Calculated properties

the elementary step SiBrCl* → SiCl* + Br* over the silicon-terminated (021) facet of C49-phase TiSi2 (axis convention a < c < b) was studied in harmonic transition-state theory on rev-vdW-DF2 (remark: this method missed its lab check on barriers; the surface itself rearranges; no saddle, as the path falls straight to the products), where its log10 of the forward rate constant in s⁻¹ at 200 °C equals 11.7, its log10 of the forward rate constant in s⁻¹ at 300 °C equals 11.9, its log10 of the forward rate constant in s⁻¹ at 400 °C equals 12.0 and its log10 of the reverse rate constant in s⁻¹ at 300 °C, per site at unit coverages equals 4.9. Within harmonic transition-state theory on optB88-vdW//rev-vdW-DF2, the reaction SiCl3N(CH3)2* → N(CH3)2* + SiCl3* on Si-terminated MnP-type RhSi(011) (axes b < a < c) (remark: the same calculation in rev-vdW-DF2 missed its lab check on barriers; further bonds break past the saddle) is found to have a log10 of the forward rate constant in s⁻¹ at 200 °C of 7.1, a log10 of the forward rate constant in s⁻¹ at 300 °C of 8.0, a log10 of the forward rate constant in s⁻¹ at 400 °C of 8.6, a log10 of the reverse rate constant in s⁻¹ at 300 °C, per site at unit coverages of 0.0 and a common logarithm of the reaction probability per molecule striking the surface from the gas at 300 °C of -1.4. Within harmonic transition-state theory on r2SCAN+rVV10//rev-vdW-DF2, the reaction C2H5* + O* → CH3CH* + OH* on the Ir(211) surface (remark: the same calculation in rev-vdW-DF2 missed its lab check on barriers) is found to have a log10 of the forward rate constant in s⁻¹ at 200 °C, per site at unit coverages of -4.1, a log10 of the forward rate constant in s⁻¹ at 300 °C, per site at unit coverages of -1.0, a log10 of the forward rate constant in s⁻¹ at 400 °C, per site at unit coverages of 1.2 and a log10 of the reverse rate constant in s⁻¹ at 300 °C, per site at unit coverages of -3.1. Within harmonic transition-state theory on RPBE//rev-vdW-DF2, the reaction Co(CH3C(O)CHC(CH2)O)(acac)* → Co(acac)* + CH3C(O)CHC(CH2)O* on Al/Co-terminated CoAl(110) (acac: acetylacetonate) (remark: the program warned about an electronic state; the barrier may be far too high, as the path may not begin at the reactant's lowest pose; DFT didn't follow the whole path) is found to have a log10 of the forward rate constant in s⁻¹ at 200 °C of 10.8, a log10 of the forward rate constant in s⁻¹ at 300 °C of 11.3, a log10 of the forward rate constant in s⁻¹ at 400 °C of 11.6 and a log10 of the reverse rate constant in s⁻¹ at 300 °C, per site at unit coverages of 9.0. Within harmonic transition-state theory on rev-vdW-DF2, the reaction CCHCHCHCCHCH2CO* + O* → CCHCHCHCCCH2CO* + OH* on the Rh(211) surface (remark: this method missed its lab check on barriers) is found to have a log10 of the forward rate constant in s⁻¹ at 200 °C, per site at unit coverages of -1.3, a log10 of the forward rate constant in s⁻¹ at 300 °C, per site at unit coverages of 1.4, a log10 of the forward rate constant in s⁻¹ at 400 °C, per site at unit coverages of 3.3 and a log10 of the reverse rate constant in s⁻¹ at 300 °C, per site at unit coverages of -1.1. C2H2(a) → CHC(a) + H(a) on the Ru(0001) facet was studied in harmonic transition-state theory on optB88-vdW//rev-vdW-DF2 (remark: the same calculation in rev-vdW-DF2 missed its lab check on barriers), where its log10 of the forward rate constant in s⁻¹ at 200 °C equals 6.8, its log10 of the forward rate constant in s⁻¹ at 300 °C equals 7.9, its log10 of the forward rate constant in s⁻¹ at 400 °C equals 8.8, its log10 of the reverse rate constant in s⁻¹ at 300 °C, per site at unit coverages equals 6.9 and its common logarithm of the reaction probability per molecule striking the surface from the gas at 300 °C equals 0.0. Within harmonic transition-state theory on RPBE//rev-vdW-DF2, the reaction Mo(N(CH3)2)2(NH)* → Mo(N(CH3)2)2* + NH* on Mo/N-terminated β-Mo2N(001) is found to have a log10 of the forward rate constant in s⁻¹ at 200 °C of 2.4, a log10 of the forward rate constant in s⁻¹ at 300 °C of 4.3, a log10 of the forward rate constant in s⁻¹ at 400 °C of 5.7 and a log10 of the reverse rate constant in s⁻¹ at 300 °C, per site at unit coverages of 1.7. the reaction CH2CHCH2* + O* → CH2CHCH* + OH* on Mo(110) was studied in harmonic transition-state theory on optB88-vdW//rev-vdW-DF2 (remark: the same calculation in rev-vdW-DF2 missed its lab check on barriers), where its log10 of the forward rate constant in s⁻¹ at 200 °C, per site at unit coverages equals -1.1, its log10 of the forward rate constant in s⁻¹ at 300 °C, per site at unit coverages equals 1.4, its log10 of the forward rate constant in s⁻¹ at 400 °C, per site at unit coverages equals 3.2 and its log10 of the reverse rate constant in s⁻¹ at 300 °C, per site at unit coverages equals 7.9.